Computed values

gaseous IrI3; PBE0-D3(BJ) (remark: a ground state's spin is unsure); Ir-I coordination bond length, from central Ir to ligand I: 2.481 angstrom; IAO atomic charge at the Ir centre: 0.36 e; q(Ir) from Bader analysis, central atom: 0.25 e
gaseous IrI(CO)3⁺, doublet, cation of: tricarbonyliodoiridium; ωB97X-D3(BJ); Ir-I internuclear distance: 2.536 angstrom; min. Ir-C distance (centre to ligand): 1.943 angstrom; longest Ir(center)–C(ligand) distance: 1.975 angstrom; smallest C–Ir–C valence angle: 93 degrees; max. bond angle C-Ir-C: 175 degrees; C-Ir-I bond angle (min.): 87 degrees